DFT results

1. SbBO3, free-standing 2D crystal: BEEF-vdW ionization energy 6.23 eV